Task: estimate the DFT (r2SCAN) result for the (11-20) facet of AuSb (space group R-3m, rhombohedral) (4.1 Å thick film).
Answer: work function 4.6 eV

Task: estimate the DFT (LDA) result for the (001) facet of Zr3CoGe2 (space group Pnma, orthorhombic) (10.4 Å thick film).
Answer: work function 4.3 eV

Task: estimate the DFT (r2SCAN) result for the (110) surface of Ti3Mo2Co (space group P4/mmm) (8.7 Å film) (remark: doubtful).
Answer: work function 4.4 eV

Task: estimate the WC result for a film, in (001) orientation, of LaSn (thickness: approx. 13 Å).
Answer: work function 2.9 eV